First-principles data

At the PET-OMAD-S (machine-learned potential) level, NbZrSi2Sb2 (space group P4mm) (on the lattice of ZrNbSi2As2) shows a bulk modulus of 209 GPa.
According to SevenNet-l3i5 (machine-learned potential), PdCsO6I (space group P312) has a bulk modulus of 40 GPa.
At the MACE-MPA-0 (machine-learned potential) level, MgCa2O3 (space group P-3m1) shows a bulk modulus of 115 GPa.
At the r2SCAN meta-GGA level, Sc2PSbO8 (space group Cmmm) shows a bulk modulus of 213 GPa.
According to MACE-MPA-0 (machine-learned potential), InTi2Te4 (space group P2/m) has a bulk modulus of 23 GPa.
According to SevenNet-l3i5 (machine-learned potential), V5MnFe4 (space group P4/mmm) has a bulk modulus of 196 GPa.
According to PET-OMat-S (machine-learned potential), HfZrMg2N4 (space group P2/m) has a bulk modulus of 175 GPa.
According to DFT (PBEsol), Zn6NbHf (space group P4/mmm) has a bulk modulus of 126 GPa.
According to SevenNet-l3i5 (machine-learned potential), Y6O3N2 (space group C2/m) has a bulk modulus of 133 GPa.
According to DFT (PBEsol), Mn5Ni7 (space group Cmmm) (remark: doubtful) has a bulk modulus of 180 GPa.
At the DFT (PBEsol) level, Ni3Mo (space group P63/mmc) shows a bulk modulus of 255 GPa.
According to PET-MAD-S 1.6+D3(BJ) (machine-learned potential), Sn7BaP10 (space group P1) has a bulk modulus of 37 GPa.
At the HISS level, lutetium monogermanide (space group Cmcm) shows a bulk modulus of 91 GPa.
According to r2SCAN meta-GGA, CrCaF6 (space group R-3) has a bulk modulus of 12 GPa.
At the DFT (PBEsol) level, MgCdSeTe (space group R3m) shows a bulk modulus of 43 GPa.
At the DFT-LDA level, CdZrN2 (space group I41/amd) shows a bulk modulus of 198 GPa.
At the r2SCAN+D3(BJ) level, Bi2SrS4 (space group R-3m) (on the lattice of CaBi2S4) shows a bulk modulus of 53 GPa.
According to SevenNet-0 (machine-learned potential), CsCl-type HgCa (space group Pm-3m) has a bulk modulus of 37 GPa.
At the rVV10 level, Y3Se4 (space group R-3m) shows a bulk modulus of 39 GPa.
According to SevenNet-0+D3(BJ) (machine-learned potential), AsOF (space group P21) (started as P1) has a bulk modulus of 13 GPa.
At the DFT (PBEsol) level, Cu2Ge (space group Fm-3m) shows a bulk modulus of 116 GPa.
At the LC-ωPBE level, CrSrLi2O4 (space group I-42m) shows a bulk modulus of 91 GPa.
At the DFT-LDA level, Co7Ti (space group Fm-3m) shows a bulk modulus of 227 GPa.
According to DFT-LDA, LaSi3 (space group Pm-3m) has a bulk modulus of 88 GPa.